Computed values

| crystal | symmetry | theory | result |
|---|---|---|---|
| Ca3MgZn | Pm-3m | r2SCAN meta-GGA | magnetization 0.050 T; spin polarisation at the Fermi level -15 % |
| Ba4Sb2O9 | P63/m | r2SCAN meta-GGA | oxygen 2p occupation number per atom 5.2; occupied O 2p band center relative to the valence band maximum -1.43 eV |